First-principles data

a collision-limit estimate on ωB97M-V//PBE0-D3(BJ) gives the gas-phase reaction Si(OMe)3(iPr-amd) → Si(OMe)3 + iPr-amd (iPr-amd: N,N'-diisopropylacetamidinato) (remark: not checked against measurements) a log10 of the upper-bound first-order rate constant (s⁻¹) in the high-pressure limit at 200 °C of -26.3, a log10 of the upper-bound first-order rate constant (s⁻¹) in the high-pressure limit at 300 °C of -18.0 and a log10 of the upper-bound first-order rate constant (s⁻¹) in the high-pressure limit at 400 °C of -12.1.
a collision-limit estimate on PBE0-D3(BJ) predicts that the gas-phase reaction BiEt3 → BiEt2 + Et (remark: not checked against measurements) has a log10 of the upper-bound first-order rate constant (s⁻¹) in the high-pressure limit at 200 °C of -1.2, a log10 of the upper-bound first-order rate constant (s⁻¹) in the high-pressure limit at 300 °C of 2.5 and a log10 of the upper-bound first-order rate constant (s⁻¹) in the high-pressure limit at 400 °C of 5.1.
a collision-limit estimate on ωB97M(2)//PBE0-D3(BJ) gives the gas-phase reaction Sc(OMe)3 → Sc(OMe)2 + OMe (remark: not checked against measurements) a log10 of the upper-bound first-order rate constant (s⁻¹) in the high-pressure limit at 200 °C of -33.8, a log10 of the upper-bound first-order rate constant (s⁻¹) in the high-pressure limit at 300 °C of -24.7 and a log10 of the upper-bound first-order rate constant (s⁻¹) in the high-pressure limit at 400 °C of -18.3.
a collision-limit estimate on ωB97M-V//PBE0-D3(BJ) gives the gas-phase reaction ZnF(OH) → Zn(OH) + F (remark: not checked against measurements) a log10 of the upper-bound first-order rate constant (s⁻¹) in the high-pressure limit at 200 °C of -39.4, a log10 of the upper-bound first-order rate constant (s⁻¹) in the high-pressure limit at 300 °C of -29.6 and a log10 of the upper-bound first-order rate constant (s⁻¹) in the high-pressure limit at 400 °C of -22.7.
a collision-limit estimate on r²SCAN-D4//PBE0-D3(BJ) predicts that the gas-phase reaction Ta(SiH3)F4 → Ta(SiH3)F3 + F (remark: not checked against measurements) has a log10 of the upper-bound first-order rate constant (s⁻¹) in the high-pressure limit at 200 °C of -46.4, a log10 of the upper-bound first-order rate constant (s⁻¹) in the high-pressure limit at 300 °C of -35.2 and a log10 of the upper-bound first-order rate constant (s⁻¹) in the high-pressure limit at 400 °C of -27.3.
a collision-limit estimate on ωB97M(2)//PBE0-D3(BJ) predicts that the gas-phase reaction WF5(OH) → WF5 + OH (remark: not checked against measurements) has a log10 of the upper-bound first-order rate constant (s⁻¹) in the high-pressure limit at 200 °C of -26.1, a log10 of the upper-bound first-order rate constant (s⁻¹) in the high-pressure limit at 300 °C of -18.4 and a log10 of the upper-bound first-order rate constant (s⁻¹) in the high-pressure limit at 400 °C of -13.0.
a collision-limit estimate on ωB97M(2)//PBE0-D3(BJ) gives the gas-phase reaction Ti(OMe)3(OEt) → Ti(OMe)3 + OEt (remark: not checked against measurements) a log10 of the upper-bound first-order rate constant (s⁻¹) in the high-pressure limit at 200 °C of -22.0, a log10 of the upper-bound first-order rate constant (s⁻¹) in the high-pressure limit at 300 °C of -14.4 and a log10 of the upper-bound first-order rate constant (s⁻¹) in the high-pressure limit at 400 °C of -9.0.
a collision-limit estimate on r²SCAN-D4//PBE0-D3(BJ) predicts that the gas-phase reaction Nb(OMe)5 → Nb(OMe)4 + OMe (remark: not checked against measurements) has a log10 of the upper-bound first-order rate constant (s⁻¹) in the high-pressure limit at 200 °C of -21.3, a log10 of the upper-bound first-order rate constant (s⁻¹) in the high-pressure limit at 300 °C of -14.3 and a log10 of the upper-bound first-order rate constant (s⁻¹) in the high-pressure limit at 400 °C of -9.4.
a collision-limit estimate on PBE0-D3(BJ) gives the gas-phase reaction [Y(NMe2)3]2 → 2 Y(NMe2)3 (remark: not checked against measurements) a log10 of the upper-bound first-order rate constant (s⁻¹) in the high-pressure limit at 200 °C of -7.2, a log10 of the upper-bound first-order rate constant (s⁻¹) in the high-pressure limit at 300 °C of -2.5 and a log10 of the upper-bound first-order rate constant (s⁻¹) in the high-pressure limit at 400 °C of 0.8.
a collision-limit estimate on ωB97M(2)//PBE0-D3(BJ) gives the gas-phase reaction Ti(NH2)4 → Ti(NH2)3 + NH2 (remark: not checked against measurements) a log10 of the upper-bound first-order rate constant (s⁻¹) in the high-pressure limit at 200 °C of -21.3, a log10 of the upper-bound first-order rate constant (s⁻¹) in the high-pressure limit at 300 °C of -14.4 and a log10 of the upper-bound first-order rate constant (s⁻¹) in the high-pressure limit at 400 °C of -9.6.
a collision-limit estimate on ωB97M-V//PBE0-D3(BJ) predicts that the gas-phase reaction AlCl2(OH) → AlCl(OH) + Cl (remark: not checked against measurements) has a log10 of the upper-bound first-order rate constant (s⁻¹) in the high-pressure limit at 200 °C of -37.9, a log10 of the upper-bound first-order rate constant (s⁻¹) in the high-pressure limit at 300 °C of -28.4 and a log10 of the upper-bound first-order rate constant (s⁻¹) in the high-pressure limit at 400 °C of -21.7.
a collision-limit estimate on ωB97M-V//PBE0-D3(BJ) gives the gas-phase reaction [InH2I]2 → 2 InH2I (remark: not checked against measurements) a log10 of the upper-bound first-order rate constant (s⁻¹) in the high-pressure limit at 200 °C of 5.9, a log10 of the upper-bound first-order rate constant (s⁻¹) in the high-pressure limit at 300 °C of 8.0 and a log10 of the upper-bound first-order rate constant (s⁻¹) in the high-pressure limit at 400 °C of 9.5.